Calculated properties

manganese monoxide (MnO) [Pca21, No. 29]
functional: r2SCAN+U
mass density: 4.37 g cm⁻³
ΔE vs. competing phases: 19 meV/atom
experiment: MnO (Fm-3m): density 5.4 g/cm³ (given as specific gravity)

Sr2BiFeO6 [C2/m, No. 12]
functional: r2SCAN+U
mass density: 6.72 g cm⁻³
ΔE vs. competing phases: -13 meV/atom

Fe2Ni2PdAs4 [C2/m, No. 12]
functional: r2SCAN+rVV10
mass density: 7.77 g cm⁻³
ΔE vs. competing phases: 137 meV/atom
cohesive energy: 4.17 eV/atom
N(EF): 0.45 per eV per atom

MoSe4 [P1, No. 1]
functional: r2SCAN+rVV10
mass density: 5.77 g cm⁻³
ΔE vs. competing phases: 21 meV/atom
cohesive energy: 3.79 eV/atom

CaMg3Cd2Bi4 [C2/m]
functional: r2SCAN+rVV10
mass density: 6.74 g cm⁻³
cohesive energy: 2.41 eV/atom

olivine-type cobalt(III) phosphate
functional: r2SCAN+U
mass density: 3.82 g cm⁻³
ΔE vs. competing phases: 53 meV/atom

Pb2ZrO5 [P21, No. 4]
functional: r2SCAN+rVV10
mass density: 8.54 g cm⁻³
ΔE vs. competing phases: 56 meV/atom
cohesive energy: 5.39 eV/atom

SrAgAuGe [Cmcm]
functional: r2SCAN meta-GGA
mass density: 8.28 g cm⁻³
ΔE vs. competing phases: 68 meV/atom
cohesive energy: 3.49 eV/atom
N(EF): 0.46 per eV per atom